DFT results

Formula & Space group & Case & Theory & Remark & Vacancy-induced change in total magnetic moment [μ_B] \\
\hline
HgAgS & C2/m, no. 12 & neutral v$_{\mathrm{S}}$ defect & r²SCAN+rVV10 & - & 0.00 \\
AlRhTm & Pnma, no. 62 & neutral v$_{\mathrm{Al}}$ defect & DFT (r2SCAN) & 4f moments left out & 0.00 \\
Tb2PbTe & I41/amd & neutral Te vacancy & r²SCAN+rVV10 & 4f moments left out & 0.00 \\
AgGaTe2 & I-42d & neutral Ga vacancy & DFT (r2SCAN) & - & 0.00 \\
alpha-MgLiP & - & neutral v$_{\mathrm{Li}}$ defect & DFT (r2SCAN) & - & 0.00 \\
V4GaSnC2 & Pmmn & neutral Ga vacancy & DFT (r2SCAN) & - & 0.00 \\
Sc4AlN3 & P63/mmc & neutral N vacancy & DFT (r2SCAN) & - & 0.00 \\
Mg4TeSe3 & R-3m & neutral Se vacancy & r²SCAN+rVV10 & - & 0.00 \\